Compound & Space group & System & Functional & Remark & Surface energy [J m-2] \\
\hline
Ru3Si & P4/mmm & (110) surface & r2SCAN & - & 2.49 \\
CuPSe(100) surface & Pnma, #62 & - & r2SCAN & - & 0.38 \\
TiCuAl(311) surface & Amm2, #38 & - & r2SCAN & - & 1.92 \\
TaW₅(100) surface & Cmmm, #65 & - & r2SCAN & - & 3.45 \\
Cu₁₀Cd₃Zn₂Sn₅S₂₀(116) surface & C2, #5 & - & r2SCAN & may be polar & 0.51 \\
Ti₇Mo(CO₃)₁₆(101̄) surface & P1̄, #2 & - & r2SCAN & - & 0.63 \\
AuSbTe & C2/c & (111) surface & r²SCAN+rVV10 & - & 0.50 \\
Ca2ZnAs2 & Ibam & (112) surface & r2SCAN & - & 0.68 \\
Sc4SbTe3 & P63/mmc & (10-12) surface & r2SCAN & - & 0.77 \\
SnIrO₄(100) surface & P2₁/c, #14 & - & r2SCAN & may be polar & 1.79 \\
Ca2PbO4 & Pbam & (010) surface & r2SCAN & - & 1.22 \\
MgPdAl(110) surface & Imma, #74 & - & r2SCAN & - & 1.33 \\